Computed values

Compound; System; Theory; Remark; Initial-state In 1s binding-energy shift (relative to its element's mean in the defect-free film) [eV]; Initial-state In 1s binding-energy shift (relative to the same atom without the defect) [eV]
amorphous InGaZnO4; "In atom (bonded to 5 O; 2.08 Å from the defect) at an O vacancy (charge +2; the missing O was bonded to 2 In and 1 Zn; nearest metals Zn at 2.0 Å, In at 2.1 Å, In at 2.3 Å, Zn at 2.7 Å and Zn at 3.1 Å)"; r²SCAN; "not checked against measurements; a learned potential made the glass; without the cell's charged background, about 0.2 eV higher per unit of positive charge; with the core hole its sign may differ"; 0.65; 0.35